hydroxylated α-cristobalite SiO2(101) (4.9 single silanols/nm²), reaction Ru(tmm)(CO)3 → Ru(tmm)(CO)2* + CO (Ru(tmm)(CO)3 = tricarbonyl(trimethylenemethane)ruthenium) at a full inhibitor layer of (dimethylamino)trimethylsilane (bound by SiMe3(NMe2) + H* → SiC3H9* + C2H7N; 2.5 per nm²), 1.63 nm² cell; r2SCAN+rVV10; Bader charge of the reacting O atom at the transition state: -1.44 e; Bader charge of the reacting Ru atom at the transition state: 0.89 e; Bader charge of the reacting C atom at the transition state: 1.10 e
amorphous HfO2 with 6.7 OH per nm², MoCl5 adsorbed on a full inhibitor layer of bis(dimethylamino)dimethylsilane (bound by SiMe2(NMe2)2 + H* → SiC4H12N* + C2H7N; 1.7 per nm²), less one molecule per cell,, 1.19 nm² cell; transition-state theory on optB88-vdW//r2SCAN+rVV10 (remark: not checked against measurements; its electronic state is in doubt; one patch of a glass that a learned potential made; with estimated vibrations); Arrhenius activation energy E_a,des for desorption of the intact molecule, T = 400 °C: 0.99 eV; log10 of the first-order rate constant for molecular desorption in s⁻¹ at 250 °C: 9.5; log10 of the first-order rate constant for molecular desorption in s⁻¹ at 400 °C: 11.7; log10 of the first-order rate constant for molecular desorption in s⁻¹ at 550 °C: 13.0
clean W(110) surface, HfCl4 adsorbed on a full inhibitor layer of phenol (bound by phenol → C6H5O* + ½ H2; 2.7 per nm²), 1.48 nm² cell; r2SCAN+rVV10 (remark: not checked against measurements); adsorption energy for molecular (undissociated) adsorption, negative if favorable: -0.82 eV
bare TiN(100) surface, MoCl5 adsorbed on a full inhibitor layer of p-toluidine (bound by toluidine → C7H8N* + ½ H2; 5.6 per nm²), less one molecule per cell,, 1.78 nm² cell; transition-state theory on r2SCAN+rVV10 (remark: not checked against measurements; each molecule is taken to wait as the bound ion; the adsorbed precursor is ionized, so this holds only at about one per cell; with estimated vibrations); Arrhenius activation energy E_a,des for desorption of the intact molecule, T = 400 °C: 1.33 eV; log10 of the pre-exponential for desorption of the adsorbed molecule without reaction, in s⁻¹, at 400 °C: 16.8; log10 of the first-order rate constant for molecular desorption in s⁻¹ at 250 °C: 4.0; log10 of the first-order rate constant for molecular desorption in s⁻¹ at 400 °C: 6.9; log10 of the first-order rate constant for molecular desorption in s⁻¹ at 550 °C: 8.7
a-Al2O3 with an OH site density of 7.2 sites/nm², reaction C8H11O2Si* + H* → C6H6 + C2H6O2Si* at a full inhibitor layer of trimethoxy(phenyl)silane (bound by SiPh(OMe)3 + H* → SiC8H11O2* + CH4O; 1.8 per nm²), 1.11 nm² cell; transition-state theory on optB88-vdW//r2SCAN+rVV10 (remark: r2SCAN+rVV10 missed its lab check on layers' densities and losses; one patch of a glass that a learned potential made; the slab has a lower form; with estimated vibrations); log10 of the net rate per site in s⁻¹ at 150 °C, ignoring competing reactions: -3.1; log10 of the net rate per site in s⁻¹ at 250 °C, ignoring competing reactions: -0.1; log10 of the net rate per site in s⁻¹ at 350 °C, ignoring competing reactions: 2.0; log10 of the net rate per site in s⁻¹ at 450 °C, ignoring competing reactions: 3.4
clean Ru(0001) surface, reaction TiI4 → TiI3* + I* at a full inhibitor layer of aniline (bound by aniline → C6H6N* + ½ H2; 1.9 per nm²), 1.57 nm² cell; rev-vdW-DF2//r2SCAN+rVV10 (remark: not checked against measurements; other bonds change too; the inhibitors move aside, over an unknown barrier); energy change of reaction from isolated reactants to adsorbed products: -4.23 eV
clean Cu(111) surface, reaction C8H18O3P* + H2O → OctPO3H2 + OH* at a full inhibitor layer of octylphosphonic acid (bound by OctPO3H2 → PC8H18O3* + ½ H2; 5.4 per nm²), 1.48 nm² cell, gas at 10 Pa; transition-state theory on rev-vdW-DF2//r2SCAN+rVV10 (remark: r2SCAN+rVV10 missed its lab check on layers' densities and losses; a higher saddle may lie on the way; an unconfirmed saddle; other bonds change too; with estimated vibrations); log10 of the back-reaction rate constant in s⁻¹ at 250 °C: 13.0; log10 of the reactive sticking coefficient at 250 °C: -9.7